Simulation summary

InZnLa2(110) (P4/mmm, No. 123) (13.3 Å film) was studied in PBEsol, where its work function equals 3.16 eV.

Within HSE06, Hg2Cd3Zn5Se2Te8 (Pm, No. 6) (remark: doubtful: it includes the strain energy of another functional's geometry) is found to have an energy of mixing from Cd4HgSeTe4 and Zn4HgSeTe4 in the R3m structure of 3.014 meV/atom.

Au5Pd3 (Cmmm, No. 65) was studied in EAM (force field), where its elastic Debye temperature equals 193.6 K.

BiAgBaSe3(010) (P2_1/m, No. 11) (8.5 Å film) was studied in PBEsol, where its computed smallest direct gap equals 1.428 eV.